Computed values

freestanding (011)-oriented ZrO<sub>2</sub> thin film 8 cation layers thick, cut from the ferroelectric orthorhombic Pca2_1 phase, ε<sub>biaxial</sub> = -1.5%, bare slab, polar axis ∥ [001] / r2SCAN on r2SCAN+rVV10 geometries (remark: not checked against measurements; includes the effect of the field from its faces' net charge; it may have no barrier to the lower form; only metastable) / excess energy per surface area (mean of both faces, relative to the equally strained crystal) 1.844 J/m² / energy relative to the bulk monoclinic (P21/c) phase without strain 601.1 meV per cation
substrate-free (0001) slab of 4 cation planes cut from hexagonal La<sub>2</sub>O<sub>3</sub> (space group P-3m1), Miller indices referred to a 3.9 × 3.9 × 6.1 Å cell, 2×2 surface cell, 3 HF adsorbed per 53 Å² cell on each surface / r2SCAN on r2SCAN+rVV10 geometries (remark: not checked against measurements; the film left that phase as it relaxed, and what it became depends on the search; the phase may yet survive in DFT) / excess energy per surface area (mean of both faces, relative to the crystal and free HF at 0 K) -1.222 J/m² / energy relative to the bulk hexagonal (P-3m1) phase and free HF at 0 K -509.6 meV per cation / energy change from the bare film (per HF taken up, negative if favorable) -2.239 eV
a free-standing (011) film of 8 cation layers cut from polar orthorhombic (Pca21) Hf0.5Zr0.5O2, polar axis c, Hf and Zr in alternate planes, with 1 × (O replaced by NH) on each face per 37 Å² cell / LDA on r2SCAN+rVV10 geometries (remark: not checked against measurements; includes the effect of the field from its faces' net charge; it may have no barrier to the lower form; only metastable) / excess energy per surface area (mean of both faces, relative to the crystal and free NH3 and H2O at 0 K) 2.288 J/m² / energy relative to the bulk monoclinic (P21/c) phase and free NH3 and H2O at 0 K 712.5 meV per cation
unsupported w-ZnO(0001) film (P6_3mc, 6 cation layers), 2×2 in-plane cell, positive termination decorated with Cl⁻ and negative termination with H⁺, 1 of each per 36 Å² / r2SCAN on r2SCAN+rVV10 geometries (remark: not checked against measurements; unsure, as the film's gap is nearly or fully closed in r2SCAN+rVV10; includes the effect of the field from its faces' net charge) / excess energy per surface area (mean of both faces, relative to the crystal and free HCl at 0 K) 0.830 J/m² / energy relative to the bulk wurtzite (P63mc) phase and free HCl at 0 K 156.1 meV per cation
free-standing HfO<sub>2</sub> slab (parent phase: tetragonal P42/nmc, orientation: (110), cation layers: 2), indexed to lattice parameters 3.6, 3.6 and 5.2 Å, clean slab with relaxed in-plane lattice vectors, areas of the bulk-truncated slab / HSE06 on r2SCAN+rVV10 geometries (remark: not checked against measurements; the film left that phase as it relaxed, and what it became depends on the search) / excess energy per surface area (mean of both faces, relative to the crystal) 0.573 J/m² / energy relative to the bulk monoclinic (P21/c) phase 619.7 meV per cation / magnitude of the difference between its faces' vacuum levels 0.00 eV
unsupported w-AlN(0001) film (P6_3mc, 6 cation layers), 2×2 slab, positive and negative faces covered with OH⁻ and H⁺, respectively, at 1 per 33 Å² each / r2SCAN on r2SCAN+rVV10 geometries (remark: not checked against measurements; unsure, as the film's gap is nearly or fully closed in r2SCAN+rVV10; includes the effect of the field from its faces' net charge; it may have no barrier to the lower form; only metastable) / excess energy per surface area (mean of both faces, relative to the crystal and free H2O at 0 K) 2.318 J/m² / energy relative to the bulk wurtzite (P63mc) phase and free H2O at 0 K 401.7 meV per cation